PBEsol + non-self-consistent spin-orbit coupling on rescaled r2SCAN geometries run on ZrSi2 (space group Cmcm), free-standing 2.48 nm thick (010) film, 16 atomic layers, both faces Si-terminated and cut 2.14 Å above the next Zr layer, 300 K, current along [001] (remark: not checked against measurements) finished: ballistic conductance per unit width G/W = 13.3 G₀/nm, area-normalized ballistic conductance = 0.418 ×10¹⁵ S/m², ballistic conductance per area normalized to the bulk value = 1.11, conductivity normalised by its bulk value at the same constant τ = 0.956